Computed values

Formula & Symmetry & Case & Functional & Work function [eV] \\
\hline
(1 1 1) PbSn$_{2}$Tb surface & #123 & - & r²SCAN+rVV10 & 3.9 \\
TbScSe2 & R-3m & (01-18) surface & r²SCAN & 2.5 \\
(2 1 5) FeMo$_{4}$Re$_{2}$Ta$_{3}$ surface & #123 & - & r²SCAN & 4.1 \\
(0001) GdNb$_{3}$O$_{6}$ surface & #182 & - & r²SCAN & 3.0 \\